Calculated properties

Compound  Symmetry  Theory  Result
trisodium phosphate  Pmn21  r2SCAN+rVV10  frequency of the lowest Γ-point optical mode 76 cm-1; highest phonon frequency at Γ with the non-analytical term correction 1098 cm-1
FHgI  Pmmn  r2SCAN+D4  frequency of the lowest Γ-point optical mode -49 cm-1; highest phonon frequency at Γ with the non-analytical term correction 307 cm-1
Br2Rb  C2/m  r2SCAN+rVV10  frequency of the lowest Γ-point optical mode 31 cm-1; highest phonon frequency at Γ with the non-analytical term correction 234 cm-1
As2CaO6  P-31m  r2SCAN+rVV10  frequency of the lowest Γ-point optical mode 200 cm-1; highest phonon frequency at Γ with the non-analytical term correction 791 cm-1
B3F12K2Na  P213  r2SCAN+rVV10  frequency of the lowest Γ-point optical mode -29 cm-1; highest phonon frequency at Γ with the non-analytical term correction 1157 cm-1
BeF6Si  R-3  r2SCAN+rVV10  frequency of the lowest Γ-point optical mode 167 cm-1; highest phonon frequency at Γ with the non-analytical term correction 888 cm-1
RbSbP2S6  P21  r2SCAN+rVV10  frequency of the lowest Γ-point optical mode 42 cm-1; highest phonon frequency at Γ with the non-analytical term correction 675 cm-1; mean polar phonon frequency 64 cm-1
Br4Tl2Zn  Pnma  r2SCAN+rVV10  frequency of the lowest Γ-point optical mode -19 cm-1; highest phonon frequency at Γ with the non-analytical term correction 247 cm-1
AgC2O2  C2/m  r2SCAN+rVV10  frequency of the lowest Γ-point optical mode 45 cm-1; highest phonon frequency at Γ with the non-analytical term correction 1804 cm-1
BiO3Sb  P21/m  r2SCAN+rVV10  frequency of the lowest Γ-point optical mode -68 cm-1; highest phonon frequency at Γ with the non-analytical term correction 725 cm-1
C2O2Tl  C2/m  r2SCAN+rVV10  frequency of the lowest Γ-point optical mode 14 cm-1; highest phonon frequency at Γ with the non-analytical term correction 1792 cm-1
HgRbScSe3  Cmcm  r2SCAN+rVV10  frequency of the lowest Γ-point optical mode 32 cm-1; highest phonon frequency at Γ with the non-analytical term correction 262 cm-1
brannerite-type magnesium metavanadate  -  r2SCAN+rVV10  frequency of the lowest Γ-point optical mode 173 cm-1; highest phonon frequency at Γ with the non-analytical term correction 1001 cm-1
Cu2NaNbS4  P-42m  r2SCAN+rVV10  frequency of the lowest Γ-point optical mode 87 cm-1; highest phonon frequency at Γ with the non-analytical term correction 470 cm-1
Be2Ge2Th  I4/mmm  DFT (PBEsol)  frequency of the lowest Γ-point optical mode 55 cm-1; highest Γ-point phonon frequency without LO–TO splitting 415 cm-1
BaPtS2  P4/mbm  r2SCAN+rVV10  frequency of the lowest Γ-point optical mode 52 cm-1; highest phonon frequency at Γ with the non-analytical term correction 349 cm-1
F5K5O6Ti3  P21  r2SCAN+rVV10  frequency of the lowest Γ-point optical mode 17 cm-1; highest phonon frequency at Γ with the non-analytical term correction 828 cm-1
TlAuCl4  C2/c  r2SCAN+rVV10  frequency of the lowest Γ-point optical mode 19 cm-1; highest phonon frequency at Γ with the non-analytical term correction 357 cm-1
BaBi2Rb4  R3m  r2SCAN meta-GGA  frequency of the lowest Γ-point optical mode 33 cm-1; highest Γ-point phonon frequency without LO–TO splitting 94 cm-1
antiperovskite CInLa3  -  r2SCAN meta-GGA  frequency of the lowest Γ-point optical mode -257 cm-1; highest Γ-point phonon frequency without LO–TO splitting 133 cm-1
Na4O12Si5  Ima2  r2SCAN+rVV10  frequency of the lowest Γ-point optical mode 37 cm-1; highest phonon frequency at Γ with the non-analytical term correction 1282 cm-1
K4Po3  P63/mmc  r2SCAN+rVV10  frequency of the lowest Γ-point optical mode 15 cm-1; highest phonon frequency at Γ with the non-analytical term correction 134 cm-1
vanadium dioxyfluoride  Cc  r2SCAN+rVV10  frequency of the lowest Γ-point optical mode 111 cm-1; highest phonon frequency at Γ with the non-analytical term correction 1025 cm-1
tellurium dioxide  P21/c  r2SCAN+D4  frequency of the lowest Γ-point optical mode 28 cm-1; highest phonon frequency at Γ with the non-analytical term correction 794 cm-1; smallest principal static dielectric constant 13.20
Cu3VO4  I-42m  r2SCAN+rVV10  frequency of the lowest Γ-point optical mode -57 cm-1; highest phonon frequency at Γ with the non-analytical term correction 759 cm-1
KB2PO6  Pna21  r2SCAN+rVV10  frequency of the lowest Γ-point optical mode 33 cm-1; highest phonon frequency at Γ with the non-analytical term correction 1496 cm-1
Cd2HgS3  P3m1  r2SCAN+rVV10  frequency of the lowest Γ-point optical mode -10 cm-1; highest phonon frequency at Γ with the non-analytical term correction 417 cm-1
GaLiRhV  F-43m  r2SCAN+rVV10  frequency of the lowest Γ-point optical mode 211 cm-1; highest phonon frequency at Γ with the non-analytical term correction 464 cm-1
Cl2O11Te4Zr2  P-1  r2SCAN+rVV10  frequency of the lowest Γ-point optical mode 49 cm-1; highest phonon frequency at Γ with the non-analytical term correction 942 cm-1; smallest principal static dielectric constant 10.98
Bi2CN2O2  Cmce  r2SCAN+rVV10  frequency of the lowest Γ-point optical mode -51 cm-1; highest phonon frequency at Γ with the non-analytical term correction 2044 cm-1
AuK3Te2  R-3c  r2SCAN+rVV10  frequency of the lowest Γ-point optical mode 40 cm-1; highest phonon frequency at Γ with the non-analytical term correction 201 cm-1
KLaS2  P63/mmc  r2SCAN+rVV10  frequency of the lowest Γ-point optical mode 39 cm-1; highest phonon frequency at Γ with the non-analytical term correction 294 cm-1; frequency of the softest polar mode 154 cm-1; static birefringence Δn(0) 0.98